First-principles data

[DFT-PBE] AgCu₂Sn (Pmn2₁), (100) surface plane, 8.9 Å thick: N(E) within ~0.2 eV of EF = 0.297 states/eV per atom
[DFT-r2SCAN] Mg₄GeSiO₈ (P3m1): calculated width of the largest electronic gap close to EF = 4.664 eV, calculated energy gap between occupied and unoccupied states = 4.664 eV
[rVV10] SnSb₂Te₄ (R3̄m), nanosheet, 1 ML: mean NN distance = 3.111 angstrom, z_max − z_min of the atomic positions = 11.31 angstrom, a-axis lattice constant = 4.401 angstrom
[rigid-ion Morse (force field)] Ba₂SrCaTi₄O₁₂ (Imm2) (remark: doubtful): Debye temperature from elastic wave velocities = 592.2 K
[DFT-PBEsol] TaNbW2 (P2/m), Zr substituting for Ta, 25% Zr: a-axis lattice constant = 2.798 angstrom, unit-cell edge length b = 4.540 angstrom, c lattice constant = 5.316 angstrom, average nearest-neighbor distance at the 8-coordinate dopant site = 2.810 angstrom, volume change per atom = 1.001 %
[LAK] RuNiSi₂ (Pmn2₁) (remark: doubtful: it includes the strain energy of another functional's geometry): E_form = -0.51 eV atom⁻¹
[DFT-PBE] SnGe₂W₃O₁₅ (Cm) (remark: doubtful: it includes the strain energy of another functional's geometry): alloy formation enthalpy from the Cm parent compounds SnWO₅ and GeWO₅ = -0.022 meV per atom
[DFT-PBEsol] Cd₂HgCl₆, nanosheet: CBM depth below vacuum = 4.90 eV
[BLYP+D3] SnSi₃O₈ (Immm), neutral vacancy on the oxygen sublattice (V_O) (site 2 of 3), 36-atom cell, chemical potentials of the pure elements (remark: doubtful: it includes the strain energy of another functional's geometry): defect formation energy = 3.13 eV
[DFT-r2SCAN] TaNbTe₈ (P422): V/N = 30.3 Å3/atom
[optB88-vdW] BiInSe₂Te (R3m), nanosheet, thickness of 2 layers: calculated bandgap = 0.62 eV
[RPBE] GeSb₂Se₂Te₂, nanosheet (remark: doubtful): CBM depth below vacuum = 5.29 eV
[WC] Al₄Zr₂C₅ (R3̄m), cadmium dopant on an aluminum site (Cd_Al) (site 2 of 2), 25% Cd-doped: N(E) within ~0.4 eV of EF = 0.332 states/eV per atom
[DFT-PBE] Ge₂Si₅C (Pmm2): N(E) within ~0.4 eV of EF = 0.060 states/eV per atom
[PBE+D3(BJ)] SnPtS₄ (C2/m), nanosheet, thickness of 2 layers: mean NN distance = 2.445 angstrom, z_max − z_min of the atomic positions = 8.681 angstrom, mean interlayer spacing ⟨d⟩ = 5.548 angstrom
[DFT-r2SCAN] Ni₃RuAl₄ (Im3̄m): bulk modulus K = 189 GPa